r2SCAN+U gives Sr8Ti5Tc3O24 (Pmmm) a largest atomic moment of 1.54 μB, a magnetisation of 0.00 T and a lead of parallel spins over the best other order of -97 meV per magnetic atom.